Task: estimate the DFT-PBEsol result for orthorhombic Pd$_{5}$Bi (Cmme) (remark: without LO-TO splitting).
Answer: highest phonon wavenumber at q = 0 (without LO–TO splitting) 203 1/cm

Task: estimate the DFT-PBEsol result for orthorhombic Mn$_{2}$CuAl$_{5}$ (Amm2).
Answer: ΔH$_{f}$ -0.2 eV atom⁻¹

Q: What does CHGNet 0.3.0 (machine-learned potential) give for trigonal CsScMnI$_{6}$ (P312) ((0001) biaxial strain, ε$_{∥}$ = +3%, ε$_{⊥}$ = 0)?
A: The total energy per atom referenced to zero strain is 5.958 meV per atom and the avg. in-plane stress (+ = tension) is 0.598 GPa.

Task: estimate the GLLB-SC result for orthorhombic CBrN (Imm2).
Answer: directionally averaged hole effective mass (harmonic mean) 1.745 m_e

Q: What does optB88-vdW give for cubic TaRhNi$_{4}$ (F-43m) (biaxially strained by +1% in the (111) plane)?
A: The density of states N(E) averaged over approximately E$_{F}$ ± 0.2 eV is 1.121 states/eV per atom.

Task: estimate the PET-OMAD-S (machine-learned potential) result for tetragonal MoWSe$_{6}$ (P4mm).
Answer: lowest zone-center optical phonon frequency (negative if imaginary) -68.25 1/cm

Task: estimate the DFT (r2SCAN) result for karrooite (MgTi2O5) (Cmcm) (+3.6% shear strain between [010] and [100]).
Answer: mean nearest-neighbour distance 1.889 angstrom, shortest O–neighbor distance in the first coordination shell 1.812 angstrom and longest O bond length in the first coordination shell 2.194 angstrom

Task: estimate the AM05 result for Zr2BAs (Cmcm).
Answer: density of states N(E) averaged over approximately E$_{F}$ ± 0.2 eV 0.399 states/eV per atom

Q: What does hybrid DFT (HSE06) give for TiMnSe8 (P422)?
A: The density of states N(E) averaged over approximately E$_{F}$ ± 0.2 eV is 0.105 states/eV per atom.

Task: estimate the MACE-MPA-0 (machine-learned potential) result for tetragonal Ta$_{2}$IrGe$_{2}$ (P4/mbm).
Answer: C$_{44}$ 104.3 GPa, ν$_{VRH}$ 0.297, longitudinal wave speed c$_{L}$ in a polycrystal 4.616 km s⁻¹, transverse acoustic velocity v$_{T}$ in polycrystalline form 2.479 km s⁻¹ and Debye temperature from elastic constants 325.6 K

Q: What does r2SCAN+D3(BJ) give for SiS2 (P42/nmc)?
A: The C$_{33}$ is 29.79 GPa, the C$_{44}$ is 11.93 GPa and the ν$_{VRH}$ is 0.246.

Task: estimate the hybrid DFT (HSE06) result for orthorhombic Li$_{2}$HgSiS$_{2}$Se$_{2}$ (Fmm2).
Answer: Debye temperature from elastic constants 246.1 K